{"formula": "SbAtBr2", "sg": "C2/m, No. 12", "xc": "r²SCAN+rVV10", "in-plane effective electron mass m*_e,∥ [m₀]": 0.41, "density-of-states mass of conduction electrons [m₀]": 0.54, "effective density of states at the conduction band edge at room temperature [cm⁻³]": 9.9e+18, "energy of the next conduction band above the lowest one [eV]": 0.31, "m_h* [m₀]": 0.80, "hole eff. mass (in-plane) [m₀]": 0.88}